We ran r2SCAN on HSE06 geometries on V(B)–N(B) in h-boron nitride (at the measured lattice, charge 0, spin 1/2, about Cs symmetry, nucleus: N with 3 B at 1.44 to 1.49 Å, 2.46 Å from the atom with the most spin) and found that its net spin on the atom (in its Voronoi cell) is 0.025 electrons.
When N(O)–Ge(La) in A-type lanthana (charge +3, spin 1/2, on the O site with 4 La at a mean 2.39 Å, about C1 symmetry, nucleus: La with 7 O at 2.30 to 2.82 Å, 3.64 Å from the atom with the most spin) is calculated with DD-PBE0 on HSE06 geometries, the net spin on the atom (in its Voronoi cell) is 0.004 electrons.
We ran r2SCAN on HSE06 geometries on Ti(Mg)–Sc(Mg) in rocksalt magnesia (charge +1, spin 1, about C2v symmetry, nucleus: Ti with 6 O at 2.13 to 2.16 Å, part of the defect and with the most spin) and found that its net spin on the atom (in its Voronoi cell) is 1.498 electrons.
When Hf on Zr's site next to Ta on Zr's site in monoclinic ZrO2 (space group P21/c) (charge 0, spin 1/2, about C1 symmetry, nucleus: Hf with 7 O at 2.05 to 2.26 Å, part of the defect, 3.45 Å from the atom with the most spin) is calculated with DD-PBE0 on HSE06 geometries, the net spin on the atom (in its Voronoi cell) is 0.000 electrons.
We ran DD-PBE0 on HSE06 geometries on In on P's site in zinc-blende InP (space group F-43m) (charge +1, spin 3/2, about Td symmetry, nucleus: P with 4 In at 2.55 to 2.56 Å, 8.38 Å from the atom with the most spin, mean of 12 alike) and found that its net spin on the atom (in its Voronoi cell) is 0.016 electrons.
When the Rh(Si) defect in 3C-silicon carbide (space group F-43m) (3C polytype, charge 0, spin 1/2, about C3v symmetry, nucleus: Rh with 4 C at 1.99 to 2.03 Å, part of the defect and with the most spin) is calculated with PBEsol on HSE06 geometries, the net spin on the atom (in its Voronoi cell) is 0.131 electrons.
We ran r2SCAN on HSE06 geometries on Si(Hf)–Al(Hf) in polar orthorhombic hafnia (space group Pca21) (charge 0, spin 1/2, about C1 symmetry, nucleus: O with 1 Si at 1.67 Å and 2 Hf at 2.22 to 2.33 Å, 2.67 Å from the atom with the most spin) (remark: a lower, rearranged state exists; the electron may be partly the host's own) and found that its net spin on the atom (in its Voronoi cell) is 0.018 electrons.
When the Ru(Ge) defect in diamond-cubic germanium (space group Fd-3m) (at the measured lattice, charge -1, spin 1/2, about C3v symmetry, nucleus: Ge with 4 Ge at 2.45 Å, 6.23 Å from the atom with the most spin, mean of 3 alike) is calculated with HSE (remark: sensitive to the k-mesh), the net spin on the atom (in its Voronoi cell) is 0.022 electrons, the net s spin on the atom (in its PAW sphere) is 0.005 electrons and the net p spin on the atom (in its PAW sphere) is 0.008 electrons.
When Al(Si)–Al(Si) in β-silicon nitride (space group P63/m) (charge -1, spin 1/2, about Cs symmetry, nucleus: Si with 4 N at 1.69 to 1.75 Å, 4.32 Å from the atom with the most spin, mean of 2 alike) is calculated with HSE, the net spin on the atom (in its Voronoi cell) is 0.000 electrons.
We ran PBEsol on HSE06 geometries on the W(Ga) defect in IGZO (InGaZnO4) (space group P2/m) (Ga and Zn ordered in rows, charge +1, spin 1, about Cs symmetry, nucleus: W with 5 O at 1.88 to 2.14 Å, part of the defect and with the most spin) and found that its net spin on the atom (in its Voronoi cell) is 1.101 electrons.
We ran r2SCAN on HSE06 geometries on S(Si)–Bi(Si) in c-silicon (charge 0, spin 1/2, about Cs symmetry, nucleus: Si with 4 Si at 2.36 to 2.37 Å, 5.85 Å from the atom with the most spin, mean of 2 alike) (remark: probably depends on the cell's size) and found that its net spin on the atom (in its Voronoi cell) is 0.010 electrons.
When F on O's site next to a vacancy of O in ZrSiO4 (space group I41/amd) (charge 0, spin 1/2, about Cs symmetry, nucleus: Zr with 6 O at 2.11 to 2.27 Å and 1 F at 2.28 Å, 3.07 Å from the atom with the most spin) is calculated with PBEsol on HSE06 geometries (remark: this charge is never the stable one), the net spin on the atom (in its Voronoi cell) is 0.209 electrons.
When Ta(Hf)–N(O) in HZO (HfZrO4) (space group Pc) (polar orthorhombic phase, Hf and Zr in alternate (001) planes, charge +1, spin 1/2, on the O site with 2 Hf and 1 Zr at a mean 2.11 Å, about C1 symmetry, nucleus: Hf with 6 O at 2.03 to 2.24 Å and 1 N at 2.25 Å, 2.25 Å from the atom with the most spin) is calculated with DD-PBE0 on HSE06 geometries (remark: this charge is never the stable one), the net spin on the atom (in its Voronoi cell) is -0.006 electrons.
When the Mn(i) defect in zincblende SiGe (an ordered alloy, charge 0, spin 3/2, about C3v symmetry, nucleus: Si with 4 Ge at 2.40 Å, 4.59 Å from the atom with the most spin, mean of 6 alike) is calculated with PBEsol on HSE06 geometries (remark: the ground state is unsure), the net spin on the atom (in its Voronoi cell) is 0.002 electrons.
We ran DD-PBE0 on HSE06 geometries on Hf(Si)–Hf(Si) in α-quartz silicon dioxide (space group P3221) (charge -1, spin 1/2, about C1 symmetry, nucleus: Hf with 4 O at 1.95 to 1.98 Å, part of the defect and with the most spin) and found that its net spin on the atom (in its Voronoi cell) is 0.400 electrons.
We ran HSE on V(Si)–Ti(Hf) in hafnium orthosilicate (HfSiO4) (space group I41/amd) (charge -3, spin 1/2, about Cs symmetry, nucleus: Ti with 6 O at 1.75 to 2.39 Å, part of the defect, 3.73 Å from the atom with the most spin) and found that its net spin on the atom (in its Voronoi cell) is 0.002 electrons and its net d spin on the atom (in its PAW sphere) is 0.002 electrons.